Calculated properties

* Hf2SiGeO8 [P-1, triclinic]: r²SCAN (remark: doubtful: it includes the strain energy of another functional's geometry) mixing energy relative to Si3GeO8 and Hf3GeO8 in the C2/m structure 68.98 meV/atom